Computed values

Calculations on the (110) surface plane of K₃NbSe₂Te₂ in Fmm2 (12.1 Å slab) with HSE06 yield an average nearest-neighbour interatomic distance of 2.794 angstrom, a film thickness t from the outermost nuclear positions of 11.04 angstrom and a shortest interatomic distance of 2.353 angstrom.